Calculations on tetragonal Al2GaInN4 [I-42m] ([100], [001] shear strain component = +6.75%) with mBJ yield a calculated bandgap energy of 2.64 eV. With PBE0, we obtain for wolframite-type VInO4 [P2/c] a calculated bandgap energy of 3.70 eV. With r²SCAN, we obtain for monoclinic ordered TiSi0.5Ge1.5 [Pc] a calculated bandgap energy of 0.00 eV. Calculations on monoclinic MoVTaO8 [Cm] (under uniaxial strain of -2% in the [001] direction) with HSE06 yield a calculated bandgap energy of 2.33 eV. In the lab, WSe2 (P63/mmc) shows a band gap of 1.2 eV (n-type). With rVV10, we obtain for 2H-WSe2 [P63/mmc] (-3% biaxial strain in the (0001) plane, other dimensions held) a calculated bandgap energy of 0.89 eV. With HSE06@PBE, we obtain for monoclinic PdSe2O5 [C2/c] (-1% (010) biaxial strain) a calculated bandgap energy of 2.49 eV. With PBE, we obtain for tetragonal WZrC2 [P4/mmm] a calculated bandgap energy of 0.00 eV. Calculations on PbCaZr2O6 [P4/mmm] with HSE06 yield a calculated bandgap energy of 4.11 eV. With PBEsol, we obtain for orthorhombic AgNaH2O2 [Pma2] (-1.2% (010) biaxial strain) a calculated bandgap energy of 1.36 eV. Calculations on rhombohedral ZrCdAu6Se6 [R3] (+1.5% (0001) biaxial strain) with LDA yield a calculated bandgap energy of 0.43 eV. Calculations on trigonal InGa2P2Sb [P3m1] with PBE yield a calculated bandgap energy of 0.00 eV. Calculations on monoclinic GaRu2P [P21] (uniaxial ε_[001] = -3%, ε⊥ = 0) with r2SCANh (remark: doubtful: the step to a band edge, which was taken from another method's bands, may not hold here) yield a calculated bandgap energy of 0.53 eV.